otherwise H-covered Ge(001)-2×1, reaction SnH2* → Sn* + H2(g) (elimination from an adsorbed fragment; the group's H leaves with one of its own H atoms) bridging neighbouring atoms of two dimers in one row (Ge and Ge), 2.56 nm² cell / rev-vdW-DF2//r2SCAN+rVV10 (remark: not checked against measurements) / activation barrier: 1.39 eV / reverse barrier (from the adsorbed products): 1.22 eV
adsorbate-free α-quartz SiO2(0001) terminated by siloxane bridges, etch step (*O)3SiF + HF(g) + H2O(g) → (*O)2SiF2 + *OH + H2O(g) (HF breaking the Si-O back bond, with H2O as the proton's relay; once the site has reacted with 1 HF), lateral cell size: 1.44 nm² / HSE06-D3(BJ)//r2SCAN+rVV10 with a ωB97M-V cluster correction (remark: r2SCAN+rVV10 missed its lab check on barriers) / activation barrier (from the adsorbed state): 0.63 eV / transition-state energy (relative to the separated reactants): -0.13 eV / reverse barrier (from the adsorbed products): 0.12 eV
hydroxylated m-HfO2(-111) (2.3 terminal OH nm⁻², 2.3 bridging OH nm⁻²), reaction CoCp(CO)2 → Co(C5H5)(CO)* + CO (neutral ligand's displacement), 1.31 nm² simulation cell / r2SCAN+rVV10 (remark: not checked against measurements; a spin crossing wasn't calculated; its electronic state is in doubt; the barrier may be largely the molecule's release from another site) / activation barrier (from the adsorbed state): 1.39 eV / transition-state energy (relative to the separated reactants): 0.33 eV / reverse barrier (from the adsorbed products): 0.29 eV
otherwise H-terminated 4H-SiC(0001), reaction H(g) + NH2* → NH* + H2(g) (abstraction by a radical) at a surface Si atom, H on an adjacent Si, 0.98 nm² surface cell / rev-vdW-DF2//r2SCAN+rVV10 (remark: r2SCAN+rVV10 missed its lab check on barriers) / activation barrier (from the adsorbed state): 0.47 eV / transition-state energy (relative to the separated reactants): 0.38 eV / reverse barrier (from the adsorbed products): 0.20 eV / overall barrier (largest rise from any state to a later one, desorption included): 0.47 eV
Si(100)-(2×1), with one OH and one H on each dimer, and every OH on the same side of the row, etch step (*Si)2(*SiH)Si(OH) + HF(g) + HF(g) → (*Si)2(*SiH)SiF + HF(g) + H2O(g) (HF replacing OH, with a second HF as the proton's relay), 1.18 nm² cell / rev-vdW-DF2//r2SCAN+rVV10 (remark: r2SCAN+rVV10 missed its lab check on barriers; a barrierless path may exist; a higher saddle may lie on the way; the saddle covers only a later part of the step; the surface is metastable, as it has a lower form) / activation barrier (from the adsorbed state): 0.78 eV / overall barrier (largest rise from any state to a later one, desorption included): 1.08 eV
uncovered (10-10) face of ZnO in the wurtzite structure, reaction ZnEt2 → ZnEt* + Et* (dissociative adsorption), 1.34 nm² simulation cell / HSE06-D3(BJ)//r2SCAN+rVV10 (remark: r2SCAN+rVV10 missed its lab check on barriers; a lower path may exist) / activation barrier (from the adsorbed state): 0.06 eV / transition-state energy (relative to the separated reactants): -1.74 eV / overall barrier (largest rise from any state to a later one): 0.10 eV
a-Ta2O5 surface, OH coverage 4.7 nm⁻², etch step *Ta + *OH + HCl(g) → *Ta-Cl + H2O(g) (HCl turning OH into H2O), in-plane supercell area: 1.27 nm2 / ωB97M-V//r2SCAN+rVV10 (remark: not checked against measurements; a barrierless path may exist; a higher saddle may lie on the way; one patch of a glass that a learned potential made; the saddle covers only a later part of the step; the surface is metastable, as it has a lower form) / activation barrier (from the start of the path): 0.37 eV / transition-state energy (relative to the separated reactants): -0.39 eV
InN (10-10) surface, otherwise clean, reaction CH3* → CH2* + H* (decomposition of an adsorbed fragment; the group's H moves to a surface N atom that is three or more bonds from its site, and its C atom bonds to a surface In atom that is two bonds from its site) at two bonded surface atoms (In-CH3 and N-H), 1.61 nm² simulation cell / HSE06-D3(BJ)//r2SCAN+rVV10 (remark: r2SCAN+rVV10 missed its lab check on barriers; its electronic state is in doubt; the path was followed in a higher electronic state) / activation barrier: 1.40 eV / reverse barrier: 1.17 eV
adsorbate-free α-Al2O3(0001), etch step CF4(g) → CF2 (on 1 O) + 2 F (each on 1 Al), with the surface's O-Al formed, and O-Al parted (CF4 breaking its C-F bond), in-plane supercell area: 1.37 nm2 / r2SCAN+rVV10 (remark: not checked against measurements) / activation barrier (from the adsorbed state): 1.69 eV / transition-state energy (relative to the separated reactants): 1.23 eV / reverse barrier: 3.75 eV / overall barrier (largest rise from any state to a later one): 1.69 eV
amorphous Si2N2O surface with 1.7 NH2/nm², 3.4 OH/nm² and 3.4 NH/nm², etch step (*N)(*O)2Si(NH2) + HF(g) → (*O)2SiF(NH2) + *NH (HF breaking the Si-N back bond, with a neighbouring group of the surface as the proton's relay), site: Si, initial bonds: O 1.63 Å, O 1.64 Å, N 1.71 Å, N 1.72 Å, bond broken: 1.72 Å, cell area: 1.18 nm² / RPBE//r2SCAN+rVV10 (remark: r2SCAN+rVV10 missed its lab check on barriers; its edge-sharing tetrahedra may be unusually reactive; one patch of a glass that a learned potential made; one site of one small amorphous model; the saddle covers only part of the step; the surface is metastable, as it has a lower form) / activation barrier (from the adsorbed state): 0.69 eV / transition-state energy (relative to the separated reactants): 0.09 eV / reverse barrier (from an intermediate): 0.27 eV
clean GaAs(110), reaction AsH3(g) → AsH2* + H* (dissociative adsorption; AsH2 goes to the In atom and H to the As atom) at two bonded surface atoms (bare In and bare As), 1.35 nm² cell / HSE06-D3(BJ)//r2SCAN+rVV10 (remark: r2SCAN+rVV10 missed its lab check on barriers) / activation barrier (from the adsorbed state): 1.32 eV / transition-state energy (relative to the separated reactants): 0.53 eV / reverse barrier: 1.39 eV
Ru(10-10) + 1.1 F nm⁻² (terrace), etch step *RuO2F + *F → RuO2F2(g) (the Ru is an adatom, and takes F from the terrace), in-plane supercell area: 0.92 nm2 / rev-vdW-DF2//r2SCAN+rVV10 (remark: not checked against measurements; a higher saddle may lie on the way; its electronic state is in doubt; r2SCAN+rVV10's magnetism here may be an artefact; the initial surface has a lower form) / activation barrier: 1.31 eV / overall barrier (largest rise from any state to a later one, desorption included): 6.58 eV